Calculated properties

[r2SCAN+U] CuMnF4 (space group P2/c): energy of formation = -2.36 eV/atom
[r²SCAN] wurtzite-derived BeCN2: energy of formation = -0.47 eV/atom
[HSE06] Cs2Ag2BeP2 (space group C2/m): energy of formation = -0.34 eV/atom
[r2SCAN+rVV10] manganese(III) bromide (MnBr3) (space group P-1): energy of formation = -0.94 eV/atom
[r²SCAN] MgMnAs (space group P-62m): energy of formation = -0.44 eV/atom
[r2SCAN+rVV10] Bi2MoO5Br2 (space group Amm2): energy of formation = -1.52 eV/atom
[r2SCAN+U+rVV10] PbMn2O4 (space group Ama2): energy of formation = -1.76 eV/atom
[r²SCAN] CdZn2MnS4 (space group P3m1): energy of formation = -0.94 eV/atom
[r2SCAN+rVV10] Ta8NbS (space group P4/nmm): energy of formation = -0.24 eV/atom
[r2SCAN+U] NiVF4 (space group I-4m2): energy of formation = -2.57 eV/atom
[r²SCAN] ilmenite-type silver bismuthate: energy of formation = -0.66 eV/atom
[r²SCAN] BaCd(CO3)2 (space group R-3c): energy of formation = -1.95 eV/atom
[r2SCAN+rVV10] AgNiBr3 (space group R-3): energy of formation = -0.54 eV/atom
[r2SCAN+U] KZnCrF6 (space group R-3m): energy of formation = -2.91 eV/atom
[r2SCAN+rVV10] iron monoxide (FeO) (space group I-4m2): energy of formation = -1.22 eV/atom; vs lab value: FeO (Fm-3m): formation enthalpy -272 kJ/mol, or -1.41 eV/atom
[PBE] silver orthosilicate (Ag4SiO4) (space group P4_2/n): energy of formation = -0.96 eV/atom